Computed values

Compound & Case & Theory & Remark & Photon energy at which the O K-edge absorption cross section first reaches 0.25 Mb [eV] & O K-edge XAS centroid (528–548 eV) [eV] & X-ray absorption peak energy E$_{p}$ (O K edge, 1st of 2 peaks) [eV] & hν at the 2nd of 2 O K-edge absorption maxima [eV] \\
\hline
reduced-density amorphous InGaZnO$_{4}$ (ρ = 4.75 g cm⁻³) & mean spectrum of 8 random O atoms, defect-free, quenched sample 4, 1 eV broadening, energy scale calibrated to ZnO's measured peak & r2SCAN with half a core hole & such values missed their lab check; a learned potential made the glass & 531.65 & 538.86 & 534.5 & 536.8 \\